First-principles data

amorphous-phase InGaZnO4, O atom (bonded to 2 In, 1 Ga and 1 Zn; 3.89 Å from the defect) at interstitial H (charge -1; as a hydroxyl; nearest metals Ga at 2.3 Å, In at 2.4 Å, Ga at 2.4 Å, Ga at 2.6 Å and In at 3.0 Å) / HSE06 on r2SCAN geometries (remark: such values missed their lab check; a learned potential made the glass; metals trap two of the electrons, and in HSE06 such forms are almost never as stable as charge +1; includes a lasting rearrangement of the glass) / oxygen-17 quadrupolar coupling C_Q: 2.81 MHz